{"formula": "amorphous Hf56Zr32Al12 oxynitride with 11% N", "xc": "r²SCAN+rVV10", "remark": "a learned potential made the glass; this method failed its lab check; its conductivities tend to be low", "AF thermal conductivity at room temperature [W/mK]": 0.847, "D_th at room temperature [mm²/s]": 0.341}
{"formula": "amorphous Si–B–O–N (34.3 at.% Si, 3.4 at.% B, 39.9 at.% O and 22.4 at.% N)", "xc": "DFT (r2SCAN)", "remark": "a learned potential made the glass", "static relative permittivity": 4.936}
{"formula": "amorphous Ti–La–O (18.8 at.% Ti, 17.4 at.% La and 63.8 at.% O)", "xc": "DFT (r2SCAN)", "remark": "a learned potential made the glass", "static relative permittivity": 25.582}
{"formula": "amorphous SiAsTeSe (atomic ratio Si:As:Te:Se = 23:11:8:58)", "xc": "r²SCAN+rVV10", "remark": "a learned potential made the glass; this method failed its lab check; its conductivities tend to be low", "AF thermal conductivity at room temperature [W/mK]": 0.130, "D_th at room temperature [mm²/s]": 0.110}